Simulation summary

hybrid DFT (HSE06) predicts that ZrGe7O16 [P2] has a magnetic moment of 0.0 μB per atom.
DFT (r2SCAN) gives a TiMo₂B₂(3 0 1) slab [P4/mbm, tetragonal] a surface energy of 3.4 J/m².